First-principles data

K2ZnCdAs2 [P-4m2] | PET-OMat-S (machine-learned potential) | average volume per atom: 27.0 Å^3/atom
Cu2ZnI4 [Fmm2] | PBEsol (remark: doubtful: it relaxed to a cell whose proportions differ from the given one's by over 8%) | harmonic average of the effective mass of holes over crystal directions: 0.542 m0
BaLaFe4O7 [I-4] | TASK | net magnetization: 1.31 Bohr magnetons per atom
In3GaAl6As6Sb4 [C2], +1% axial strain in the [100] direction | HSE06 | calculated band gap Eg: 1.35 eV